Computed values

LDA predicts that tetragonal (P42/nmc) HfO2 with Y on 6.25% of the cation sites and compensating vacancies on 1.56% of the O sites, with the dopants filling adjacent cation planes in turn, normal to the polar phase's c axis (stress-free, Hf30Y2O63 cell) (remark: the same calculation in r2SCAN+rVV10 missed its lab check; the cell is held, and may deform if free) has a direction-averaged clamped-strain static permittivity of 40.4, a minimum principal static dielectric constant (clamped, constant strain) of 21.9, an intermediate principal component of the static permittivity tensor (clamped) of 47.5 and a largest principal static relative permittivity ε^S of 51.9.

r²SCAN+rVV10 predicts that magnesium-doped Hf0.5Zr0.5O2 in the polar Pca2_1 phase, Mg on 9.38% of cation sites with compensating V_O on 4.69% of O sites (fully relaxed, single Zr15Hf14Mg3O61 SQS) has a direction-averaged clamped-strain static permittivity of 24.9, a static dielectric tensor component ε11 at fixed strain, with 1 along the long axis a of 20.0, a low-frequency dielectric constant along [010], clamped cell of 24.5 and a polar-axis (c) static dielectric constant, strain-clamped of 30.3.

r²SCAN+rVV10 with PBEsol's Born charges and ε∞ gives anatase TiO2 ((112) film at -2% biaxial strain, space group C2/c, the ideal anatase cell's axes a ≤ b, single domain at 0 K and fixed strain) (remark: this method missed its lab check) an average static dielectric constant of 44.3, a static relative permittivity along the film normal of 54.8, a static κ along the a axis of 53.0, a static dielectric constant along b of 53.0 and a total (ionic + electronic) dielectric constant in the c direction of 27.0.

LDA predicts that HfO2 (Pca2₁) doped with Ce at 12.5% of the cation sublattice ((111) film, in-plane biaxial strain +2%, a single quasi-random Hf28Ce4O64 configuration) (remark: not checked against measurements) has a direction-averaged clamped-strain static permittivity of 26.0, a static dielectric constant perpendicular to the film plane at constant strain of 24.2, an average ion-clamped dielectric constant ε∞ of 5.51, a static dielectric tensor component ε11 at fixed strain, with 1 along the long axis a of 22.5, a low-frequency dielectric constant along [010], clamped cell of 28.2 and a polar-axis (c) static dielectric constant, strain-clamped of 27.3.

r²SCAN gives polar orthorhombic (Pca21) ZrO2 with Sc on 6.25% of the cation sites and compensating vacancies on 1.56% of the O sites ((001) film at -1% biaxial strain, one quasi-random Zr30Sc2O63 cell) (remark: not checked against measurements) a direction-averaged clamped-strain static permittivity of 24.7, a static dielectric constant perpendicular to the film plane at constant strain of 27.6, an average ion-clamped dielectric constant ε∞ of 4.98, a static dielectric tensor component ε11 at fixed strain, with 1 along the long axis a of 20.9, a low-frequency dielectric constant along [010], clamped cell of 25.5 and a polar-axis (c) static dielectric constant, strain-clamped of 27.6.

r²SCAN predicts that Mn-doped, O-deficient tetragonal Hf0.5Zr0.5O2 (P42/nmc) with Mn on 9.38% of cation sites and compensating vacancies on 4.69% of O sites (fully relaxed, single Zr15Hf14Mn3O61 SQS) (remark: the same calculation in r2SCAN+rVV10 missed its lab check; the tetragonal cell is distorted, and is tetragonal only on average; linear only in small fields) has a direction-averaged clamped-strain static permittivity of 35.5, a minimum principal static dielectric constant (clamped, constant strain) of 26.2, an intermediate principal component of the static permittivity tensor (clamped) of 30.7 and a largest principal static relative permittivity ε^S of 49.6.

r²SCAN+rVV10 with PBEsol's Born charges and ε∞ gives Ba-doped SrTiO3 perovskite (4 Ba replacing Sr per 8 f.u.) (one quasi-random cell, (001) film at -1% biaxial strain, space group P42mc, pseudocubic axes a ≤ b, single domain at 0 K and fixed strain) (remark: this method missed its lab check; for one orientation of the dopants; the cell is polar, so this may be a frozen ferroelectric's response; omits the quantum motion that keeps real SrTiO3 non-polar) an average static dielectric constant of 322, a static relative permittivity along the film normal of 38.5, a static κ along the a axis of 464, a static dielectric constant along b of 464 and a total (ionic + electronic) dielectric constant in the c direction of 38.5.

LDA gives lanthanum-doped Hf0.5Zr0.5O2 in the polar Pca2_1 phase, La on 6.25% of cation sites with compensating V_O on 1.56% of O sites ((111) film, in-plane biaxial strain -3%, a single quasi-random Hf15Zr15La2O63 configuration) (remark: not checked against measurements) a direction-averaged clamped-strain static permittivity of 26.7, a static dielectric constant perpendicular to the film plane at constant strain of 27.9, an average ion-clamped dielectric constant ε∞ of 5.29, a static dielectric tensor component ε11 at fixed strain, with 1 along the long axis a of 20.8, a low-frequency dielectric constant along [010], clamped cell of 25.0 and a polar-axis (c) static dielectric constant, strain-clamped of 34.4.

r²SCAN+rVV10 predicts that Al,Ti-codoped polar orthorhombic (Pca2_1) HfO2 with Al on 12.5% and Ti on 6.25% of the cation sites and compensating vacancies on 3.12% of the O sites (fully relaxed, single Hf26Al4Ti2O62 SQS) (remark: the polar phase is strongly distorted) has a direction-averaged clamped-strain static permittivity of 26.8, a static dielectric tensor component ε11 at fixed strain, with 1 along the long axis a of 19.3, a low-frequency dielectric constant along [010], clamped cell of 25.7 and a polar-axis (c) static dielectric constant, strain-clamped of 35.3.

r²SCAN+rVV10 with PBEsol's Born charges and ε∞ gives an anatase TiO2 supercell of 8 formula units with 1 Ti replaced by B and 1 H added interstitially (stress-free P1 cell, most stable atomic arrangement found, axes from the ideal anatase lattice (a ≤ b), evaluated for a single domain at 0 K with strain clamped) (remark: this method missed its lab check; the cell is polar, so this may be a frozen ferroelectric's response) an average static dielectric constant of 39.6, a static κ along the a axis of 48.7, a static dielectric constant along b of 50.0 and a total (ionic + electronic) dielectric constant in the c direction of 20.0.

PBEsol gives beryllium-doped ZrO2 in the polar Pca2_1 phase, Be on 9.38% of cation sites with compensating V_O on 4.69% of O sites (fully relaxed, single Zr29Be3O61 SQS) (remark: a more distorted form of the stress-free polar phase is lower) a direction-averaged clamped-strain static permittivity of 23.8, a static dielectric tensor component ε11 at fixed strain, with 1 along the long axis a of 22.0, a low-frequency dielectric constant along [010], clamped cell of 23.6 and a polar-axis (c) static dielectric constant, strain-clamped of 26.0.

r²SCAN+rVV10 predicts that La-doped, O-deficient tetragonal ZrO2 (P42/nmc) with La on 18.8% of cation sites and compensating vacancies on 4.69% of O sites (fully relaxed, single Zr26La6O61 SQS) (remark: this method missed its lab check; the tetragonal cell is distorted, and is tetragonal only on average; nearer to cubic than to tetragonal) has a direction-averaged clamped-strain static permittivity of 31.4, a minimum principal static dielectric constant (clamped, constant strain) of 27.6, an intermediate principal component of the static permittivity tensor (clamped) of 29.9 and a largest principal static relative permittivity ε^S of 36.9.

LDA predicts that (Y, Ta) co-doped BaTiO3 perovskite (1 Y and 1 Ta on Ti sites per 8 f.u.) (Cm symmetry, lowest in energy of the configurations tested, zero-stress cell, axes apc ≤ bpc ≤ cpc, single domain at constant strain and 0 K) (remark: the same calculation in r2SCAN+rVV10 missed its lab check; the cell is polar, so this may be a frozen ferroelectric's response) has an average static dielectric constant of 65.4, a static κ along the a axis of 84.3, a static dielectric constant along b of 84.3 and a total (ionic + electronic) dielectric constant in the c direction of 27.8.

LDA gives monoclinic (P21/c) Hf0.5Zr0.5O2 with C on 12.5% of the cation sites (stress-free, one quasi-random Hf14Zr14C4O64 cell) a direction-averaged clamped-strain static permittivity of 15.6, a minimum principal static dielectric constant (clamped, constant strain) of 14.6, an intermediate principal component of the static permittivity tensor (clamped) of 15.5 and a largest principal static relative permittivity ε^S of 16.7.

PBEsol predicts that tetragonal (P42/nmc) Hf0.5Zr0.5O2 with Ti on 6.25% of the cation sites (clamped to the polar phase's (111) plane at +2% biaxial strain, in its own lowest orientation, one quasi-random Hf15Zr15Ti2O64 cell) (remark: the same calculation in r2SCAN+rVV10 missed its lab check; the tetragonal cell is distorted, and is tetragonal only on average) has a direction-averaged clamped-strain static permittivity of 44.0, a static κ normal to the film at fixed strain, fourfold axis about 55° off the film normal of 32.7, a minimum principal static dielectric constant (clamped, constant strain) of 20.4, an intermediate principal component of the static permittivity tensor (clamped) of 39.7 and a largest principal static relative permittivity ε^S of 72.0.

PBEsol gives Sc/Nb co-substituted HfO2 (monoclinic, P21/c) with cation fractions of 6.25% and 6.25%, respectively (fully relaxed, single Hf28Sc2Nb2O64 SQS) a direction-averaged clamped-strain static permittivity of 19.2, a minimum principal static dielectric constant (clamped, constant strain) of 15.5, an intermediate principal component of the static permittivity tensor (clamped) of 20.0 and a largest principal static relative permittivity ε^S of 22.1.

HSE06 predicts that Pca2_1 HfO2:Si with 3.12% Si on the cation sublattice and 3.12% uncompensated O vacancies on the O sublattice (fully relaxed, single Hf31SiO62 SQS) (remark: not checked against measurements) has a direction-averaged clamped-strain static permittivity of 21.5, an average ion-clamped dielectric constant ε∞ of 4.69, a static dielectric tensor component ε11 at fixed strain, with 1 along the long axis a of 19.0, a low-frequency dielectric constant along [010], clamped cell of 23.8 and a polar-axis (c) static dielectric constant, strain-clamped of 21.8.

LDA gives tetragonal (P42/nmc) ZrO2 with Ce on 12.5% of the cation sites (clamped to the polar phase's (001) plane at 0% biaxial strain, in its own lowest orientation, one quasi-random Zr28Ce4O64 cell) (remark: the same calculation in r2SCAN+rVV10 missed its lab check) a direction-averaged clamped-strain static permittivity of 43.6, a static εzz at fixed strain, z along the film normal and the fourfold axis normal to z of 52.6, a minimum principal static dielectric constant (clamped, constant strain) of 22.2, an intermediate principal component of the static permittivity tensor (clamped) of 52.4 and a largest principal static relative permittivity ε^S of 56.1.

r²SCAN+rVV10 gives Al-doped m-HfO2 (P21/c), 12.5 cat% Al, with 3.12% compensating O vacancies (in-plane cell vectors of the polar phase's (001) plane scaled by 0% biaxial strain, own orientation of lowest energy, one special quasi-random Hf28Al4O62 cell) (remark: not checked against measurements) a direction-averaged clamped-strain static permittivity of 17.5, a static permittivity normal to the film at fixed strain, with its long axis along the film's normal and its twofold axis in the film's plane of 14.5, an average ion-clamped dielectric constant ε∞ of 4.44, a minimum principal static dielectric constant (clamped, constant strain) of 14.3, an intermediate principal component of the static permittivity tensor (clamped) of 18.1 and a largest principal static relative permittivity ε^S of 20.0.

PBEsol predicts that Sc-doped, O-deficient tetragonal Hf0.5Zr0.5O2 (P42/nmc) with Sc on 12.5% of cation sites and compensating vacancies on 3.12% of O sites (in-plane cell vectors of the polar phase's (111) plane scaled by 0% biaxial strain, own orientation of lowest energy, one special quasi-random Hf14Zr14Sc4O62 cell) (remark: the same calculation in r2SCAN+rVV10 missed its lab check) has a direction-averaged clamped-strain static permittivity of 49.8, a static κ normal to the film at fixed strain, fourfold axis about 55° off the film normal of 38.8, a minimum principal static dielectric constant (clamped, constant strain) of 21.4, an intermediate principal component of the static permittivity tensor (clamped) of 51.9 and a largest principal static relative permittivity ε^S of 76.1.

HSE06 predicts that Si-doped o-ZrO2 (Pca2₁) at 6.25% of the cation sites, with the dopants layered in successive adjacent cation planes perpendicular to b (fully relaxed Zr30Si2O64 supercell) has a direction-averaged clamped-strain static permittivity of 28.3, a static dielectric tensor component ε11 at fixed strain, with 1 along the long axis a of 20.6, a low-frequency dielectric constant along [010], clamped cell of 29.3 and a polar-axis (c) static dielectric constant, strain-clamped of 35.1.

PBEsol gives Hf-doped SrTiO3 perovskite (4 Hf replacing Ti per 8 f.u.) (one quasi-random cell, stress-free, space group Cc, pseudocubic axes a ≤ b ≤ c, single domain at 0 K and fixed strain) (remark: the same calculation in r2SCAN+rVV10 missed its lab check; the cell is polar, so this may be a frozen ferroelectric's response; omits the quantum motion that keeps real SrTiO3 non-polar) an average static dielectric constant of 59.8, a static κ along the a axis of 66.3, a static dielectric constant along b of 56.5 and a total (ionic + electronic) dielectric constant in the c direction of 56.5.

r²SCAN+rVV10 predicts that Zn-doped m-ZrO2 (P21/c), 3.12 cat% Zn, with 1.56% compensating O vacancies (in-plane cell vectors of the polar phase's (111) plane scaled by +2% biaxial strain, own orientation of lowest energy, one special quasi-random Zr31ZnO63 cell) (remark: not checked against measurements) has a direction-averaged clamped-strain static permittivity of 21.3, a clamped out-of-plane static dielectric constant, long axis tilted ~55° and 2-fold axis ~55° from the film normal, the normal lying within the obtuse angle of 22.4, an average ion-clamped dielectric constant ε∞ of 4.99, a minimum principal static dielectric constant (clamped, constant strain) of 18.5, an intermediate principal component of the static permittivity tensor (clamped) of 22.2 and a largest principal static relative permittivity ε^S of 23.2.

HSE06 gives tetragonal (P42/nmc) HfO2 with Y on 9.38% of the cation sites and P on 9.38% of the cation sites (stress-free, one quasi-random Hf26Y3P3O64 cell) (remark: the same calculation in r2SCAN+rVV10 missed its lab check; the tetragonal cell is distorted, and is tetragonal only on average; the cell is held, and may deform if free) a direction-averaged clamped-strain static permittivity of 31.1, a minimum principal static dielectric constant (clamped, constant strain) of 24.1, an intermediate principal component of the static permittivity tensor (clamped) of 28.8 and a largest principal static relative permittivity ε^S of 40.4.